a-GaZnO (Ga:Zn = 1:1), O atom (bonded to 2 Ga and 1 Zn; 2.87 Å from the defect) at an O vacancy holding one H (charge -1; as H on metal; the missing O was bonded to 2 Ga and 2 Zn; nearest metals Zn at 1.9 Å, Ga at 2.1 Å, Ga at 2.1 Å, Zn at 2.2 Å and Zn at 3.2 Å); r²SCAN (remark: such values missed their lab check; a learned potential made the glass; metals trap two of the electrons, and in HSE06 such forms are almost never as stable as charge +1); electric quadrupole coupling constant C_Q of the O-17 nucleus 5.97 MHz; EFG asymmetry parameter η 0.86
glassy InGaZnO4, O atom (bonded to 3 In and 1 Ga; 3.58 Å from the defect) at an O vacancy holding one H (charge -1; as H on metal; the missing O was bonded to 3 In and 1 Ga; nearest metals In at 2.1 Å, In at 2.3 Å, Ga at 2.4 Å, In at 2.6 Å and Ga at 3.7 Å); HSE06 on r2SCAN geometries (remark: such values missed their lab check; a learned potential made the glass; metals trap two of the electrons, and in HSE06 such forms are almost never as stable as charge +1); electric quadrupole coupling constant C_Q of the O-17 nucleus -2.10 MHz
amorphous Ga-Zn oxide (Ga:Zn = 1:5), O atom (bonded to 1 Ga and 2 Zn; 3.00 Å from the defect) at interstitial H (charge -1; as a hydroxyl; nearest metals Zn at 2.5 Å, Zn at 2.6 Å, Zn at 2.7 Å, Zn at 3.0 Å and Zn at 3.0 Å); LAK on r2SCAN geometries (remark: such values missed their lab check; a learned potential made the glass; it may ionize in a larger cell; metals trap two of the electrons, and in HSE06 such forms are almost never as stable as charge +1); electric quadrupole coupling constant C_Q of the O-17 nucleus 4.42 MHz
amorphous indium gallium zinc oxide with an atomic ratio of In:Ga:Zn = 2:2:1, O atom (bonded to 1 In and 2 Ga; 2.80 Å from the defect) at interstitial H (charge +1; as a hydroxyl; nearest metals Ga at 2.5 Å, Ga at 2.5 Å, In at 2.6 Å, Ga at 2.7 Å and In at 3.1 Å); LAK on r2SCAN geometries (remark: such values missed their lab check; a learned potential made the glass); electric quadrupole coupling constant C_Q of the O-17 nucleus 4.74 MHz
a-InZnO (In:Zn = 1:3), O atom (bonded to 3 In and 1 Zn at 1.99 to 2.36 Å), quenched sample no. 4, free of defects; r²SCAN (remark: such values missed their lab check; a learned potential made the glass; the sign means little, as η is near 1); electric quadrupole coupling constant C_Q of the O-17 nucleus -2.06 MHz; EFG asymmetry parameter η 0.93
a-InZnO (In:Zn = 5:1), O atom (bonded to 2 In and 2 Zn; 3.81 Å from the defect) at interstitial H (charge -1; as H on metal; nearest metals In at 1.9 Å, In at 1.9 Å, Zn at 2.8 Å, Zn at 2.9 Å and In at 3.1 Å); HSE06 on r2SCAN geometries (remark: such values missed their lab check; a learned potential made the glass; usually not the lowest form at this charge; includes a lasting rearrangement of the glass); electric quadrupole coupling constant C_Q of the O-17 nucleus -2.65 MHz
amorphous indium gallium zinc oxide with an atomic ratio of In:Ga:Zn = 1:3:2, O atom (bonded to 1 In, 1 Ga and 2 Zn; 3.05 Å from the defect) at interstitial H (charge -1; as H on metal; nearest metals Zn at 1.9 Å, In at 1.9 Å, Ga at 2.6 Å, In at 2.8 Å and Zn at 2.8 Å); LAK on r2SCAN geometries (remark: such values missed their lab check; a learned potential made the glass; usually not the lowest form at this charge; includes a lasting rearrangement of the glass); electric quadrupole coupling constant C_Q of the O-17 nucleus 2.25 MHz
amorphous In-Ga-Zn oxide (In:Ga:Zn = 5:1:3), O atom (bonded to 1 In, 1 Ga and 1 Zn; to 1 In, 1 Ga and 2 Zn without the defect; 3.15 Å from the defect) at an O vacancy (charge +2; the missing O was bonded to 2 In and 2 Zn; nearest metals Zn at 2.3 Å, In at 2.6 Å, Zn at 2.8 Å, In at 2.8 Å and Ga at 3.1 Å); LAK on r2SCAN geometries (remark: such values missed their lab check; a learned potential made the glass; includes a lasting rearrangement of the glass); electric quadrupole coupling constant C_Q of the O-17 nucleus 5.73 MHz
a-InGaO (In:Ga = 1:1), O atom (bonded to 1 In and 2 Ga; 2.78 Å from the defect) at interstitial H (charge -1; as a hydroxyl; nearest metals Ga at 2.3 Å, In at 2.5 Å, In at 2.8 Å, In at 3.1 Å and In at 3.4 Å); HSE06 on r2SCAN geometries (remark: such values missed their lab check; a learned potential made the glass; metals trap two of the electrons, and in HSE06 such forms are almost never as stable as charge +1; includes a lasting rearrangement of the glass); electric quadrupole coupling constant C_Q of the O-17 nucleus 5.05 MHz
amorphous Ga2O3, O atom (bonded to 3 Ga; 3.57 Å from the defect) at an O vacancy (charge +2; the missing O was bonded to 3 Ga; nearest metals Ga at 2.3 Å, Ga at 2.4 Å, Ga at 2.7 Å, Ga at 3.0 Å and Ga at 3.3 Å); r²SCAN (remark: such values missed their lab check; a learned potential made the glass); electric quadrupole coupling constant C_Q of the O-17 nucleus 6.20 MHz; EFG asymmetry parameter η 0.28
a-InGaO (In:Ga = 3:1), O atom (bonded to 3 In and 1 Ga at 1.91 to 2.28 Å), quenched sample no. 2, free of defects; HSE06 on r2SCAN geometries (remark: such values missed their lab check; a learned potential made the glass); electric quadrupole coupling constant C_Q of the O-17 nucleus 3.04 MHz
amorphous In-Ga-Zn oxide (In:Ga:Zn = 4:1:1), O atom (bonded to 3 In and 1 Zn; 3.21 Å from the defect) at interstitial H (charge -1; as H on metal; nearest metals In at 1.8 Å, In at 1.9 Å, Zn at 3.1 Å, In at 3.3 Å and Ga at 3.3 Å); HSE06 on r2SCAN geometries (remark: such values missed their lab check; a learned potential made the glass; usually not the lowest form at this charge; the sign means little, as η is near 1); electric quadrupole coupling constant C_Q of the O-17 nucleus 2.03 MHz
amorphous indium gallium zinc oxide with an atomic ratio of In:Ga:Zn = 1:1:4, O atom (bonded to 1 Ga and 2 Zn; 3.63 Å from the defect) at an O vacancy (charge +2; the missing O was bonded to 1 In and 3 Zn; nearest metals In at 2.0 Å, Zn at 2.4 Å, Zn at 2.4 Å, Zn at 2.5 Å and Zn at 3.1 Å); LAK on r2SCAN geometries (remark: such values missed their lab check; a learned potential made the glass); electric quadrupole coupling constant C_Q of the O-17 nucleus 4.32 MHz
amorphous In-Ga-Zn oxide (In:Ga:Zn = 1:2:1), O atom (bonded to 2 In and 1 Ga; 2.96 Å from the defect) at an O vacancy holding one H (charge -1; as H on metal; the missing O was bonded to 1 In, 2 Ga and 1 Zn; nearest metals Ga at 1.8 Å, In at 2.0 Å, In at 2.2 Å, Zn at 2.5 Å and In at 3.2 Å); LAK on r2SCAN geometries (remark: such values missed their lab check; a learned potential made the glass; the structure isn't a minimum in HSE06; metals trap two of the electrons, and in HSE06 such forms are almost never as stable as charge +1); electric quadrupole coupling constant C_Q of the O-17 nucleus 3.48 MHz
amorphous indium gallium zinc oxide with an atomic ratio of In:Ga:Zn = 10:1:1, O atom (bonded to 4 In; 2.95 Å from the defect) at an O vacancy holding one H (charge +1; as H on metal; the missing O was bonded to 2 In, 1 Ga and 1 Zn; nearest metals In at 2.1 Å, Zn at 2.2 Å, In at 2.2 Å, Ga at 2.4 Å and In at 3.6 Å); HSE06 on r2SCAN geometries (remark: such values missed their lab check; a learned potential made the glass); electric quadrupole coupling constant C_Q of the O-17 nucleus 1.99 MHz
amorphous indium gallium zinc oxide with an atomic ratio of In:Ga:Zn = 2:1:2, O atom (bonded to 2 Ga and 1 Zn at 1.88 to 1.99 Å), quenched sample no. 1, free of defects; LAK on r2SCAN geometries (remark: such values missed their lab check; a learned potential made the glass); electric quadrupole coupling constant C_Q of the O-17 nucleus 4.20 MHz
amorphous indium gallium zinc oxide with an atomic ratio of In:Ga:Zn = 3:1:2, O atom (bonded to 3 In and 1 Zn; 2.26 Å from the defect) at interstitial H (charge -1; as a hydroxyl; nearest metals Zn at 2.3 Å, In at 2.4 Å, In at 2.7 Å, In at 2.8 Å and In at 3.0 Å); LAK on r2SCAN geometries (remark: such values missed their lab check; a learned potential made the glass; metals trap two of the electrons, and in HSE06 such forms are almost never as stable as charge +1; includes a lasting rearrangement of the glass); electric quadrupole coupling constant C_Q of the O-17 nucleus 1.15 MHz
amorphous indium gallium zinc oxide with an atomic ratio of In:Ga:Zn = 3:1:1, O atom (bonded to 2 In and 2 Ga; 3.49 Å from the defect) at an O vacancy (charge 0; the missing O was bonded to 3 In; nearest metals In at 1.9 Å, In at 1.9 Å, In at 2.0 Å, Ga at 3.5 Å and In at 3.8 Å); LAK on r2SCAN geometries (remark: such values missed their lab check; a learned potential made the glass); electric quadrupole coupling constant C_Q of the O-17 nucleus 4.00 MHz
a-InGaO (In:Ga = 1:2), O atom (bonded to 3 Ga at 1.83 to 2.06 Å), quenched sample no. 1, free of defects; r2SCAN with semicore states (remark: such values missed their lab check; a learned potential made the glass); electric quadrupole coupling constant C_Q of the O-17 nucleus 4.37 MHz
a-InZnO (In:Zn = 1:1), O atom (bonded to 2 In and 2 Zn; 3.33 Å from the defect) at an O vacancy (charge 0; the missing O was bonded to 1 In and 3 Zn; nearest metals In at 1.7 Å, Zn at 1.7 Å, Zn at 1.7 Å, Zn at 2.6 Å and Zn at 3.3 Å); r²SCAN (remark: such values missed their lab check; a learned potential made the glass); electric quadrupole coupling constant C_Q of the O-17 nucleus 1.52 MHz; EFG asymmetry parameter η 0.29
glassy In2O3, O atom (bonded to 4 In at 2.15 to 2.24 Å) (the lower in coupling of 2 such), quenched sample no. 3, free of defects; LAK on r2SCAN geometries (remark: such values missed their lab check; a learned potential made the glass); electric quadrupole coupling constant C_Q of the O-17 nucleus -2.91 MHz
amorphous indium gallium zinc oxide with an atomic ratio of In:Ga:Zn = 5:1:6, O atom (bonded to 1 In and 3 Zn; 2.79 Å from the defect) at an O vacancy holding two H (charge 0; as two H on metals; the missing O was bonded to 1 In, 1 Ga and 1 Zn; nearest metals Zn at 1.9 Å, Ga at 1.9 Å, In at 2.3 Å, Zn at 3.4 Å and Zn at 3.5 Å); HSE06 on r2SCAN geometries (remark: such values missed their lab check; a learned potential made the glass); electric quadrupole coupling constant C_Q of the O-17 nucleus 2.05 MHz
amorphous In-Ga-Zn oxide (In:Ga:Zn = 4:2:3), O atom (bonded to 3 In; 2.93 Å from the defect) at an O vacancy holding one H (charge +1; as H on metal; the missing O was bonded to 3 In and 1 Zn; nearest metals In at 2.1 Å, In at 2.3 Å, Zn at 2.4 Å, In at 2.7 Å and Zn at 3.1 Å); r²SCAN (remark: such values missed their lab check; a learned potential made the glass); electric quadrupole coupling constant C_Q of the O-17 nucleus 4.93 MHz; EFG asymmetry parameter η 0.32
amorphous In-Ga-Zn oxide (In:Ga:Zn = 1:1:2), O atom (bonded to 2 In and 2 Zn; to 2 In and 1 Zn without the defect; 2.89 Å from the defect) at an O vacancy (charge +2; the missing O was bonded to 2 In and 2 Zn; nearest metals Zn at 2.0 Å, In at 2.4 Å, In at 2.4 Å, Zn at 3.0 Å and Ga at 3.4 Å); LAK on r2SCAN geometries (remark: such values missed their lab check; a learned potential made the glass; includes a lasting rearrangement of the glass); electric quadrupole coupling constant C_Q of the O-17 nucleus -2.19 MHz